First-principles data

1. Mo2Re2S3Te5 (No. 156): r²SCAN+rVV10 lattice constant a 3.426 Å, lattice constant c 26.65 Å, density 7.960 g/cm³, mean distance to the nearest neighbour 2.584 Å, shortest distance from Te to its first shell of neighbours 2.680 Å, longest distance from Te to its first shell of neighbours 2.717 Å
2. AlGaS2Te (No. 25): DFT-HSE06 lattice constant a 7.123 Å, lattice constant b 7.126 Å, lattice constant c 10.22 Å, density 3.693 g/cm³, mean distance to the nearest neighbour 2.343 Å, shortest distance from Al to its first shell of neighbours 2.269 Å